Computed values

- MgCdSnS3 (space group P3m1): DFT (r2SCAN) formation energy per atom -0.9 eV per atom
- HfSn₂GeO₈ (space group No. 47): DFT (r2SCAN) electron effective mass m* 0.28 mₑ
- Cr₂RhAu₅ (space group No. 139): PET-OMat-S (machine-learned potential) formation energy per atom 0.1 eV per atom
- BaMg₂SeS₂ (space group No. 71): optB88-vdW volume 25 Å³ per atom
- ordered Zr₀.₅Ti₀.₅Zn₂ (space group No. 47): DFT (PBEsol) longitudinal wave velocity of the polycrystalline aggregate 5.289 km s⁻¹, vt (polycrystal) 3.006 km s⁻¹, ΘD (elastic) 398.2 K
- Rb₂CuAuC₄ (space group No. 47): hybrid DFT (HSE06) calculated band gap 3.1 eV
- Ba2SeH2 (space group P-3m1): DFT (PBEsol) (remark: without LO-TO splitting) highest phonon wavenumber at q = 0 (without LO–TO splitting) 739 cm-1
- KMg2Cd2P3 (space group R-3m): r²SCAN+rVV10 calculated band gap 1.0 eV
- TlZnInCl₆ (space group No. 149): hybrid DFT (HSE06) calculated minimum direct band gap 4.646 eV
- ordered Cs₀.₅K₁.₅AuSb (space group No. 6): DFT (PBEsol) electron effective mass m* 0.33 mₑ
- Ga₃BNP₃ (space group No. 38): DFT (PBEsol) volume 16 Å³ per atom
- Fe₂Co₃Ni (space group No. 12): WC (remark: doubtful: it includes the strain energy of another functional's geometry) formation energy per atom 0.0 eV per atom
- Al₆GaN₃As₄ (space group No. 160): SevenNet-l3i5 (machine-learned potential) bulk modulus 82 GPa
- In3AlNSb3 (space group Amm2): PET-MAD-S 1.6 (machine-learned potential) VRH shear modulus G 20.33 GPa, polycrystalline Young's modulus (Hill) 54.07 GPa, polycrystalline Poisson's ratio ν (Hill average) 0.330, theoretical Vickers hardness (Hv, empirical model) 3.070 GPa, longitudinal wave velocity of the polycrystalline aggregate 3.792 km s⁻¹, vt (polycrystal) 1.911 km s⁻¹
- BaMgAu₂ (space group No. 166): hybrid DFT (HSE06) ΘD (elastic) 168.8 K
- ordered Ba₀.₅Sr₀.₅PbO₂ (space group No. 65): mBJ (remark: doubtful) direction-averaged hole mass mh (harmonic mean) 0.245 mₑ
- HfSnTe₄ (space group No. 82): DFT (PBEsol) formation energy per atom -0.2 eV per atom
- RbNa₄CuO₂Se (space group No. 123): HSE12 elastic tensor component C13 15.56 GPa, elastic tensor component C33 88.56 GPa, elastic tensor component C44 8.28 GPa, polycrystalline Poisson's ratio ν (Hill average) 0.296, longitudinal wave velocity of the polycrystalline aggregate 4.348 km s⁻¹, vt (polycrystal) 2.339 km s⁻¹
- GaAsO₄ (space group No. 141): DFT (r2SCAN) (remark: without LO-TO splitting) highest phonon wavenumber at q = 0 (without LO–TO splitting) 925 cm-1
- BeHgMnTe₃ (space group No. 44): DFT (PBEsol) (remark: not the ground state) formation energy per atom -0.1 eV per atom
- Ca₃W₂P₆ (space group No. 139): hybrid DFT (HSE06) volume 22 Å³ per atom
- Mn₃Co₄Ge (space group No. 139): hybrid DFT (HSE06) (remark: doubtful) formation energy per atom -0.2 eV per atom
- MgAl₂HfN₄ (space group No. 10): PET-OMAD-S (machine-learned potential) volume 10 Å³ per atom
- ordered In₀.₇₅Al₀.₂₅P₀.₇₅As₀.₂₅ (space group No. 38), +2.4% (010) biaxial strain: DFT (r2SCAN) energy relative to the unstrained structure 12.32 meV/atom, average of the two in-plane principal stresses (tension taken as positive) 3.220 GPa
- Sc₂ZnGeN₄ (space group No. 82): WC calculated band gap 2.7 eV
- ordered Cd₀.₂₅Zn₀.₇₅Se₀.₅Te₀.₅ (space group No. 160): DFT (PBEsol) calculated band gap 0.0 eV
- CaPtBN (space group No. 129): hybrid DFT (HSE06) (remark: doubtful: it includes the strain energy of another functional's geometry) formation energy per atom -1.1 eV per atom
- ordered Hf₀.₂₅Ti₀.₂₅Zr₀.₅S₁.₅Se₀.₅ (space group No. 8): DFT (LDA) (remark: doubtful: it includes the strain energy of another functional's geometry) formation energy referenced to the Pm phases of HfZrS₃Se and TiZrS₃Se 4.687 meV/atom
- AgZnAlSe₃ (space group No. 8): MACE-MPA-0 (machine-learned potential) VRH shear modulus G 19.07 GPa, polycrystalline Young's modulus (Hill) 50.99 GPa, polycrystalline Poisson's ratio ν (Hill average) 0.337, longitudinal wave velocity of the polycrystalline aggregate 3.993 km s⁻¹, vt (polycrystal) 1.980 km s⁻¹, ΘD (elastic) 226.6 K
- ordered Mg₀.₅Hg₀.₅C₂N₂S₂ (space group No. 82): hybrid DFT (HSE06) (remark: doubtful: it includes the strain energy of another functional's geometry) formation energy per atom 0.0 eV per atom
- NiO2F2 (space group P-1), -2.4% uniaxial strain along [010]: rVV10 calculated band gap 0.7 eV
- GeBi₂SeTe₃ (space group No. 160), +1.2% (11-20) biaxial strain: DFT (LDA) volume 30 Å³ per atom